{"compound": "gaseous BeO⁺", "system": "doublet, cation of: beryllium monoxide", "method": "ωB97X-D3(BJ)", "Hirshfeld partial charge on beryllium [e]": 1.14, "Hirshfeld partial charge on oxygen [e]": -0.14, "Hirshfeld atomic spin population of beryllium": 0.08, "Hirshfeld atomic spin population of oxygen": 0.92}
{"compound": "gaseous BeH2⁺", "system": "doublet, in loosely held pieces, cation of: beryllium dihydride", "method": "ωB97X-D3(BJ)", "Hirshfeld partial charge on beryllium [e]": 0.76, "Hirshfeld partial charge on each hydrogen atom [e]": 0.12, "Hirshfeld atomic spin population of beryllium": 0.92, "unpaired spin population on each hydrogen from Hirshfeld analysis": 0.04}